## monoclinic W2MoSi6 (space group C2/m)
PET-MAD-S 1.6 (machine-learned potential) results
B0: 199 GPa

## hexagonal Hf2ZrTa3N6 (space group P-62m)
PET-OMAD-S (machine-learned potential) results
B0: 274 GPa

## monoclinic BiSb5Se3Te6 (space group Cm)
PET-OMat-S+D3(BJ) (machine-learned potential) results
B0: 27 GPa

## orthorhombic HfTa2C3 (space group Cmcm)
PET-OMat-S (machine-learned potential) results
B0: 284 GPa